LuScH2Cl2 in #160 by r2SCAN+rVV10 -> localized surface plasmon resonance quality factor −ε$_{1}$/ε$_{2}$ at 633 nm 0.00, spectral reflectance at 633 nm 31 %, visible light transmittance of a film 10 nm thick 48 %, ΔR between polarizations at 633 nm 10 points